Simulation summary

At the MEAM (force field) level, PtCu5 in C2/m (-0.5% uniaxial strain along [001]) shows an energy relative to the unstrained cell of 0.110 meV/atom and a uniaxial stress, positive in tension of -0.594 GPa. At the PBE level, a 2D sheet of MoSe2 (biaxial in-plane strain ε = +3%) shows an energy relative to the unstrained cell of 21.79 meV/atom and a mean in-plane stress, positive in tension of 3.483 N/m. At the PBE level, rhombohedral ordered ZnSe0.5Te0.5 in R3m, rhombohedral (-2% (0001) biaxial strain) shows an energy relative to the unstrained cell of 7.352 meV/atom and a mean in-plane stress, positive in tension of -2.171 GPa. At the rigid-ion Morse (force field) level, Sn2SiGeO8 in Immm (+3% biaxial strain in the (001) plane, other dimensions held) shows an energy relative to the unstrained cell of 37.52 meV/atom and a mean in-plane stress, positive in tension of 17.92 GPa. According to PBEsol, rhombohedral Ca2NBr in R-3m, rhombohedral (+2.25% (0001) biaxial strain) has an energy relative to the unstrained cell of 8.912 meV/atom and a mean in-plane stress, positive in tension of 3.103 GPa. At the PET-OMat-S (machine-learned potential) level, a 2D sheet of W2Mo2S7Se (biaxial in-plane strain ε = +1%) shows an energy relative to the unstrained cell of 2.772 meV/atom and a mean in-plane stress, positive in tension of 1.484 N/m. At the PBEsol level, tetragonal WO3 in P4/nmm, tetragonal ((001) biaxial strain, ε_∥ = +1.5%, ε_⊥ = 0) shows an energy relative to the unstrained cell of 10.12 meV/atom and a mean in-plane stress, positive in tension of 8.018 GPa. At the CHGNet 0.3.0 (machine-learned potential) level, cubic Sn4Ge3C in P-43m, cubic (uniaxial [111] strain of -1.2%) shows an energy relative to the unstrained cell of 0.254 meV/atom and a uniaxial stress, positive in tension of -0.220 GPa.